- hafnium silicate (I4_1/amd), Si monovacancy (VSi), charge +1, spin 3/2, about Cs symmetry, nucleus: Si with 5 O at 1.65 to 1.78 Å, part of the defect, 3.28 Å from the atom with the most spin: DD-PBE0 on HSE06 geometries (remark: this charge is never the stable one; a lower, rearranged state exists; the state is in doubt; the ground state is unsure) net spin on the atom (in its Voronoi cell) -0.017 electrons
- gaseous CF2ClCF2Cl, name: 1,2-dichlorotetrafluoroethane: binary-encounter-Bethe (BEB) theory on Hartree-Fock orbitals with an ωB97M-V threshold (remark: not checked against measurements) electron energy at the peak of the ionization cross section 100 eV